Computed values

We ran r2SCAN+rVV10 on Li2Zr2N3 (space group R-3m) and found that its minimum plasma energy over polarizations is 0.95 eV, its plasma frequency anisotropy ωp,mid/ωp,max along the principal axes is 1, its flat-surface absorptance averaged over the solar spectrum is 57 %, its light transmittance τv of a layer of thickness 10 nm under daylight illumination is 41 %, its −ε1/ε2 at 1064 nm is 0.34 and its optical reflectance for 1064 nm light is 69 %.
When VFeAl4 (space group P4/mmm) is calculated with r²SCAN, the formation energy per atom is -0.23 eV/atom.
We ran Meep, on r2SCAN+rVV10 on ordered LiCd0.5Zn0.5Bi (space group P-4m2, no. 115) and found that its extinction ratio of the wire grid at 365 nm is 51.1 dB and its 365 nm transmittance as a wire-grid polarizer is 59 %.
When HfTi3O8 (space group P-4m2) (temperature: 300) is calculated with r2SCAN+U, the largest eigenvalue of κ_lat (r2SCAN+U, phonon BTE, T = 300 K) is 5.56 W/(m K), the average lattice thermal conductivity of the isotopically pure crystal at room temperature (BTE, r2SCAN+U) is 4.25 W/(m K), the r2SCAN+U BTE 4ph share of heat-carrying phonon scattering at room temperature is 18.0 %, the MFP above which phonons contribute half of κL at room temperature from the Boltzmann transport equation with r²SCAN+U is 3.9 nm, the a-axis lattice thermal conductivity κ_lat at room temperature (r2SCAN+U, phonon BTE) is 5.56 W/(m K) and the lattice contribution to the thermal conductivity along b at room temperature (Peierls–Boltzmann equation, r2SCAN with a Hubbard U correction) is 5.56 W/(m K).
When Rb2BaCu (space group P-3m1, no. 164) is calculated with DFT-LDA, the shear modulus is 3 GPa and the Young's modulus is 9 GPa.
When Cs9Sc(BO3)4 (011) (space group C2, no. 5) is calculated with r²SCAN (remark: perhaps lowered by a distortion), the surface energy per unit area is 0.20 J m⁻².
We ran PBE0, of the electrons alone, at long wavelengths on CaSi4(CN2)3N4 (space group P2) and found that its RI is 1.787 and its birefringence is 0.398.
We ran HSE on chalcopyrite AgFeSe2 (space group I-42d) (temperature: 300) (remark: without scattering by spins) and found that its lattice thermal conductivity along the most conductive direction at room temperature from the Boltzmann transport equation with HSE06 is 1.25 W/(m K), its HSE06-BTE average κ_lat at room temperature with no isotope scattering is 1.22 W/(m K), its HSE06 lattice thermal conductivity in the a direction at room temperature from the phonon BTE is 1.25 W/(m K), its HSE06-BTE κl ∥ b at room temperature is 1.25 W/(m K) and its κL along c at room temperature (HSE06, phonon BTE) is 1.14 W/(m K). As measured, AgFeSe2 (phase not stated) has a thermal conductivity of 0.03 W/(cm K).
We ran r2SCAN+rVV10 on PbSn3Se4 (space group Pm) and found that its volume is 27.6 Å3/atom.
When YAg3S3 (space group R-3, no. 148) is calculated with Meep, on r2SCAN with the gap of HSE06, the extinction ratio of the wire grid at 193 nm is 31.5 dB and the 193 nm transmittance as a wire-grid polarizer is 26 %.
We ran r²SCAN on MgSc2Zr2N5 (space group Immm, no. 71) (spin-orbit: if heavy) and found that its 300 K resistivity of 8-nm-wide square nanowires from r2SCAN, corrected for spin-orbit interaction where applicable is 35.8 μΩ-cm.
We ran r²SCAN on ordered Hf0.875Ti0.125O2 (space group P-42m, no. 111) and found that its formation energy per atom is -3.70 eV/atom.
We ran r2SCAN+rVV10 on ordered BeSe0.8S0.2 (space group P-4m2, no. 115) and found that its computed band-gap energy is 2.70 eV.
We ran r2SCAN+rVV10 on Hf(CN2)2 (space group Pbcn) and found that its net spin moment is 0.00 μ_B/atom.
When the (10-11) surface of Ba2SnSbO6 (space group R3m) is calculated with r2SCAN+rVV10, the surface energy per unit area is 1.12 J m⁻².
When Fe3Cr3W8N16 (space group P-3m1, no. 164) is calculated with r²SCAN, the volume is 10.0 Å3/atom.
We ran linear response in r2SCAN on Li5B6C6 (space group P-31m, no. 162) (spin-orbit: if heavy) and found that its electron-phonon coupling constant λ is 0.78.
We ran r²SCAN on Be2Si3C4 (space group P-4m2) and found that its net spin moment is 0.00 μ_B/atom.
When TiNb3Te3I5 (02-21) (space group R3m, no. 160) is calculated with r2SCAN+rVV10 (remark: may be polar), the surface energy per unit area is 0.43 J m⁻².
When CaV2O4 (space group P2_1/c, no. 14) is calculated with r2SCAN+U, the formation energy per atom is -2.81 eV/atom.
When Te3SeO8 (space group P-1, no. 2) is calculated with HSE06+D3, the net spin moment is 0.00 μ_B/atom.
We ran r²SCAN on Ca2Cu9Zn8 (02-21) (space group R-3m, no. 166) and found that its surface energy per unit area is 1.31 J m⁻².
We ran HSE on ordered In0.2Al0.8N (space group I-4m2, no. 119) (temperature: 300) and found that its κL along c at room temperature (HSE06, phonon BTE) is 42.25 W/(m K).
When Na2CdSiO4 (space group Pc, no. 7) is calculated with r²SCAN, the bulk modulus B0 is 75 GPa.